Simulation summary

crystal, symmetry, functional, calculated lowest direct bandgap [eV], calculated density [g/cm^3], decomposition energy (negative if stable) [meV atom⁻¹]
W2MoSe4S2, R3m, HSE06+D3, 0.88, 8.56, 38